Simulation summary

We ran r2SCAN on Sr3Rh2Zn9 (space group Immm) and found that its g(E_F) is 0.45 per eV per atom.
When PdAl7 (space group Cmcm) is calculated with r2SCAN, the g(E_F) is 0.33 per eV per atom.
When Gd6Ni2Sn (space group Immm) is calculated with r2SCAN, the g(E_F) is 0.60 per eV per atom.
We ran r2SCAN+rVV10 on La2SiAs (space group Cmcm) and found that its g(E_F) is 0.45 per eV per atom.